Task: estimate the RPBE on r2SCAN geometries result for dissolved Zn in iridium oxide (P4_2/mnm, no. 136) (element-rich limits at μ_i = μ_i(pure element) or where a vacancy formation energy reaches zero, other compounds neglected) (remark: not checked against measurements; this route is in doubt).
Answer: equilibrium interstitial diffusion activation energy Q in the Ir-rich limit, measured from its lowest-energy site 3.58 eV and equilibrium interstitial diffusion activation energy Q in the O-rich limit, measured from its lowest-energy site 5.40 eV